First-principles data

baddeleyite-type HfO$_2$, F substitutional on O complexed with an In substitutional on Hf, charge +1, spin 1/2, on the O site with 3 Hf at a mean 2.08 Å, about C1 symmetry, nucleus: O with 3 Hf at 2.04 to 2.19 Å, 2.77 Å from the atom with the most spin | HSE06 | principal ¹⁷O hyperfine value (smallest in size): -0.04 MHz | principal ¹⁷O hyperfine value (middle in size): -0.45 MHz | principal ¹⁷O hyperfine value (largest in size): -24.4 MHz | core-polarization part of the isotropic ¹⁷O hyperfine coupling: 6.70 MHz